[DFT-HSE06] GaRhO3 (R-3): electronic dielectric constant = 5.54, refr. index = 2.35, optical anisotropy Δn = 0.022, sub-bandgap reflectance = 0.163, electronic dipole polarizability = 7.32 Å³ per formula unit
[DFT-r2SCAN] Ca2GaVO6 (P21/c): rms vibrational amplitude of calcium along a single axis at T = 0 K = 0.049 Å, rms vibrational amplitude of gallium along a single axis at T = 0 K = 0.036 Å, rms vibrational amplitude of vanadium along a single axis at T = 0 K = 0.038 Å, rms vibrational amplitude of oxygen along a single axis at T = 0 K = 0.056 Å